DFT results

glassy InGaZnO4, Ga atom (with a share of the trapped electrons; neighbours O at 1.89, 1.89 and 2.02 Å; nearest metal Zn at 2.38 Å; 1.96 Å from the defect) at an O vacancy (charge 0; the missing O was bonded to 1 In, 1 Ga and 2 Zn; nearest metals Zn at 1.5 Å, Ga at 2.0 Å, Zn at 2.3 Å, In at 2.9 Å and Ga at 3.3 Å) by DFT-r2SCAN (remark: a learned potential made the glass) → gain of s electrons in the atom's sphere (relative to the same atom without the defect) 0.16